Calculated properties

wurtzite aluminium nitride [#186], substitutional Ta on the Al site, neutral, 2 unpaired electrons, 1e20 defects/cm³ | HSE06 (partly with r2SCAN force constants) + T-matrix and Boltzmann transport (remark: the same calculation in r2SCAN missed its lab check; leaves out scattering by the defect's spin or reorientation) | mean phonon-defect scattering rate τ⁻¹ at a frequency of 2 THz: 12 ns⁻¹ | mean phonon-defect scattering rate τ⁻¹ at a frequency of 3 THz: 480 ns⁻¹ | mean phonon-defect scattering rate τ⁻¹ at a frequency of 4 THz: 280 ns⁻¹ | mean phonon-defect scattering rate τ⁻¹ at a frequency of 6 THz: 110 ns⁻¹ | mean phonon-defect scattering rate τ⁻¹ at a frequency of 8 THz: 100 ns⁻¹ | mean phonon-defect scattering rate τ⁻¹ at a frequency of 12 THz: 100 ns⁻¹
c-boron nitride, substitutional C on the B site, charge -1, C relaxed off the site, no free-carrier scattering, 1e20 defects/cm³ | HSE06 (partly with r2SCAN force constants) + T-matrix and Boltzmann transport (remark: the same calculation in r2SCAN missed its lab check on dopants that give free carriers; the defect's scattering is probably a little low) | mean phonon-defect scattering rate τ⁻¹ at a frequency of 3 THz: 0.12 ns⁻¹ | mean phonon-defect scattering rate τ⁻¹ at a frequency of 4 THz: 0.42 ns⁻¹ | mean phonon-defect scattering rate τ⁻¹ at a frequency of 6 THz: 2.7 ns⁻¹ | mean phonon-defect scattering rate τ⁻¹ at a frequency of 8 THz: 13 ns⁻¹ | mean phonon-defect scattering rate τ⁻¹ at a frequency of 12 THz: 100 ns⁻¹ | mean phonon-defect scattering rate τ⁻¹ at a frequency of 16 THz: 100 ns⁻¹
3C-carborundum [#216], substitutional Ba on the C site, charge +4, no free-carrier scattering, 1e20 defects/cm³ | HSE06 (partly with r2SCAN force constants) + T-matrix and Boltzmann transport (remark: the same calculation in r2SCAN missed its lab check on dopants that give free carriers; the defect's scattering is probably a little low; from a small supercell, whose images affect the defect strongly) | mean phonon-defect scattering rate τ⁻¹ at a frequency of 2 THz: 310 ns⁻¹ | mean phonon-defect scattering rate τ⁻¹ at a frequency of 3 THz: 19 ns⁻¹ | mean phonon-defect scattering rate τ⁻¹ at a frequency of 4 THz: 18 ns⁻¹ | mean phonon-defect scattering rate τ⁻¹ at a frequency of 6 THz: 51 ns⁻¹ | mean phonon-defect scattering rate τ⁻¹ at a frequency of 8 THz: 190 ns⁻¹ | mean phonon-defect scattering rate τ⁻¹ at a frequency of 12 THz: 220 ns⁻¹
β-gallia [#12], substitutional C on the O site, threefold (two tetrahedral Ga neighbors) O site, charge +4, C relaxed off the site, like an interstitial beside a vacancy, no free-carrier scattering, 1e20 defects/cm³ | r2SCAN + T-matrix and Boltzmann transport (remark: this method missed its lab check on dopants that give free carriers; the defect's scattering is probably a little low; the longest shear waves are probably too slow; rough, as a distortion around the defect is nearly unstable) | mean phonon-defect scattering rate τ⁻¹ at a frequency of 1 THz: 12 ns⁻¹
zinc-blende BP [F-43m], interstitial C, charge +1, 1 unpaired electron, no free-carrier scattering, 1e20 defects/cm³ | PBEsol (partly with r2SCAN force constants) + T-matrix and Boltzmann transport (remark: the same calculation in r2SCAN missed its lab check on dopants that give free carriers; leaves out scattering by the defect's spin or reorientation; from a small supercell, whose images affect the defect strongly) | mean phonon-defect scattering rate τ⁻¹ at a frequency of 1.5 THz: 0.21 ns⁻¹ | mean phonon-defect scattering rate τ⁻¹ at a frequency of 2 THz: 0.74 ns⁻¹ | mean phonon-defect scattering rate τ⁻¹ at a frequency of 3 THz: 5.5 ns⁻¹ | mean phonon-defect scattering rate τ⁻¹ at a frequency of 4 THz: 35 ns⁻¹ | mean phonon-defect scattering rate τ⁻¹ at a frequency of 6 THz: 150 ns⁻¹ | mean phonon-defect scattering rate τ⁻¹ at a frequency of 8 THz: 110 ns⁻¹
zinc-blende GeSi, substitutional Sn on the Ge site, ordered model, neutral, 1e20 defects/cm³ | r2SCAN + T-matrix and Boltzmann transport (remark: this method missed its lab check; the real, disordered material conducts heat much less well) | mean phonon-defect scattering rate τ⁻¹ at a frequency of 0.5 THz: 0.0048 ns⁻¹ | mean phonon-defect scattering rate τ⁻¹ at a frequency of 1 THz: 0.095 ns⁻¹ | mean phonon-defect scattering rate τ⁻¹ at a frequency of 1.5 THz: 0.76 ns⁻¹ | mean phonon-defect scattering rate τ⁻¹ at a frequency of 2 THz: 6.7 ns⁻¹ | mean phonon-defect scattering rate τ⁻¹ at a frequency of 3 THz: 57 ns⁻¹ | mean phonon-defect scattering rate τ⁻¹ at a frequency of 4 THz: 30 ns⁻¹
ZnInGaO4 [R3m], Fe on In's site, ordered model, neutral, 5 unpaired electrons, 1e20 defects/cm³ | r2SCAN + T-matrix and Boltzmann transport (remark: this method missed its lab check; leaves out scattering by the defect's spin or reorientation; the real, disordered material conducts heat much less well) | mean phonon-defect scattering rate τ⁻¹ at a frequency of 0.5 THz: 0.0069 ns⁻¹ | mean phonon-defect scattering rate τ⁻¹ at a frequency of 1 THz: 0.11 ns⁻¹ | mean phonon-defect scattering rate τ⁻¹ at a frequency of 1.5 THz: 0.55 ns⁻¹ | mean phonon-defect scattering rate τ⁻¹ at a frequency of 2 THz: 1.4 ns⁻¹ | mean phonon-defect scattering rate τ⁻¹ at a frequency of 3 THz: 20 ns⁻¹ | mean phonon-defect scattering rate τ⁻¹ at a frequency of 4 THz: 16 ns⁻¹
cubic indium monoarsenide [#216], substitutional Ti on the In site, charge +1, no free-carrier scattering, 1e20 defects/cm³ | r2SCAN + T-matrix and Boltzmann transport (remark: this method missed its lab check on dopants that give free carriers; the defect's scattering is probably a little low; the host's gap nearly or wholly closes in this functional) | mean phonon-defect scattering rate τ⁻¹ at a frequency of 0.5 THz: 0.11 ns⁻¹ | mean phonon-defect scattering rate τ⁻¹ at a frequency of 1 THz: 3.6 ns⁻¹ | mean phonon-defect scattering rate τ⁻¹ at a frequency of 1.5 THz: 26 ns⁻¹ | mean phonon-defect scattering rate τ⁻¹ at a frequency of 2 THz: 67 ns⁻¹
α-Al2O3 [R-3c], interstitial Zn, charge +2, no free-carrier scattering, 1e20 defects/cm³ | PBEsol (partly with r2SCAN force constants) + T-matrix and Boltzmann transport (remark: the same calculation in r2SCAN missed its lab check on dopants that give free carriers; the defect's scattering is probably a little low) | mean phonon-defect scattering rate τ⁻¹ at a frequency of 2 THz: 1.7 ns⁻¹ | mean phonon-defect scattering rate τ⁻¹ at a frequency of 3 THz: 11 ns⁻¹ | mean phonon-defect scattering rate τ⁻¹ at a frequency of 4 THz: 190 ns⁻¹ | mean phonon-defect scattering rate τ⁻¹ at a frequency of 6 THz: 170 ns⁻¹ | mean phonon-defect scattering rate τ⁻¹ at a frequency of 8 THz: 190 ns⁻¹ | mean phonon-defect scattering rate τ⁻¹ at a frequency of 12 THz: 200 ns⁻¹
diamond (carbon), substitutional Mo dopant, charge +1, 1 unpaired electron, no free-carrier scattering, 1e20 defects/cm³ | PBEsol (partly with r2SCAN force constants) + T-matrix and Boltzmann transport (remark: the same calculation in r2SCAN missed its lab check on dopants that give free carriers; leaves out scattering by the defect's spin or reorientation; rough, as its electronic state depends on the k-points; sensitive to a small gap between the defect's levels) | mean phonon-defect scattering rate τ⁻¹ at a frequency of 4 THz: 110 ns⁻¹ | mean phonon-defect scattering rate τ⁻¹ at a frequency of 6 THz: 380 ns⁻¹ | mean phonon-defect scattering rate τ⁻¹ at a frequency of 8 THz: 56 ns⁻¹ | mean phonon-defect scattering rate τ⁻¹ at a frequency of 12 THz: 140 ns⁻¹ | mean phonon-defect scattering rate τ⁻¹ at a frequency of 16 THz: 210 ns⁻¹ | mean phonon-defect scattering rate τ⁻¹ at a frequency of 24 THz: 130 ns⁻¹
B4 zinc monoxide, substitutional Nb on the Zn site, charge +3, no free-carrier scattering, 1e20 defects/cm³ | PBEsol (partly with r2SCAN force constants) + T-matrix and Boltzmann transport (remark: the same calculation in r2SCAN missed its lab check on dopants that give free carriers; the defect's scattering is probably a little low; the change in the bonds probably reaches beyond the atoms calculated; the longest shear waves are probably too slow) | mean phonon-defect scattering rate τ⁻¹ at a frequency of 0.5 THz: 0.32 ns⁻¹ | mean phonon-defect scattering rate τ⁻¹ at a frequency of 1 THz: 3.3 ns⁻¹
diamond-cubic germanium [#227], substitutional Zr dopant, neutral, Zr relaxed off the site, 1e20 defects/cm³ | PBEsol (partly with r2SCAN force constants) + T-matrix and Boltzmann transport (remark: the same calculation in r2SCAN missed its lab check; from a small supercell, whose images affect the defect strongly; the host's gap nearly or wholly closes in this functional) | mean phonon-defect scattering rate τ⁻¹ at a frequency of 0.5 THz: 0.19 ns⁻¹ | mean phonon-defect scattering rate τ⁻¹ at a frequency of 1 THz: 4.2 ns⁻¹ | mean phonon-defect scattering rate τ⁻¹ at a frequency of 1.5 THz: 84 ns⁻¹ | mean phonon-defect scattering rate τ⁻¹ at a frequency of 2 THz: 110 ns⁻¹ | mean phonon-defect scattering rate τ⁻¹ at a frequency of 3 THz: 74 ns⁻¹ | mean phonon-defect scattering rate τ⁻¹ at a frequency of 4 THz: 83 ns⁻¹